First-principles data

1. monoclinic ordered PbSe0.125Te0.875 in C2/m, no. 12, uniaxially strained by -1.6% along [010]: DFT (LDA) directionally averaged hole effective mass (harmonic mean) 0.072 m_e, strain-induced change in total energy 1.466 meV per atom, axial stress under uniaxial loading (tensile positive) -0.933 GPa
2. orthorhombic disilicon dinitride oxide (Si2N2O) in Cmc2_1, no. 36: PBE0@PBE calculated direct band gap 7.143 eV